We ran GFN1-xTB (tight binding) on Sn5Ge (space group F222) and found that its average volume per atom is 21.4 Å³ per atom.

When MgHgZn2O4 (space group Pm) is calculated with DFT-PBEsol, the average volume per atom is 13.1 Å³ per atom.

Measurements on Ni (phase not stated) find a bulk modulus of 187.5 GPa (4 K, cubic, from single-crystal elastic constants). When Ni (nickel) (space group Fd-3m) is calculated with DFT-PBE, the bulk elastic modulus is 170 GPa.

As measured, unstrained TiO2 (anatase, I41/amd) has a hole mass of 0.8 m_e. When rutile titania (space group P4_2/mnm) (biaxial ε∥ = +1.5%, (001) plane) is calculated with DFT-PBE, the energy difference ΔE with respect to the unstrained lattice is 4.671 meV per atom, the average in-plane stress (tensile positive) is 4.700 GPa and the hole effective mass mh* harmonically averaged over directions is 9.181 mₑ.